PBEsol ΔSCF on r2SCAN geometries predicts that Au on Zr's site in monoclinic ZrO2 (P21/c) (charge +1, atom: Au with 6 O at 1.97 to 2.10 Å, part of the defect) (remark: such values missed their lab check, which had only other elements; the frozen core may make Au's shifts too large; less sure, as charge may have moved towards the hole) has an Au 4f XPS chemical shift vs. Au on the Zr site (q = -3) of 4.40 eV.